a free-standing (100) film of 6 cation layers cut from monoclinic (P21/c) ZrO2, with 2 H2O taken up on each face per 28 Å² cell
functional: r2SCAN on r2SCAN+rVV10 geometries
remark: the same calculation in r2SCAN+rVV10 missed its lab check
surface energy (mean of both faces, relative to the crystal and free H2O at 0 K): -0.1 J/m2
energy change from the bare film (per H2O taken up, negative if favorable): -1.606 eV

HfSi [Pnma], (201) surface, outer planes as cut: Si/Si/HfSi/Hf at depths of 0.0/0.3/0.9/1.5 Å, axes: 6.9 × 3.8 × 5.2 Å
functional: rev-vdW-DF2
remark: not checked against measurements
surface energy (at mid-range chemical potentials): 2.3 J/m2
surface energy (Si-poor limit): 2.5 J/m2
surface energy (Si-rich limit): 2.2 J/m2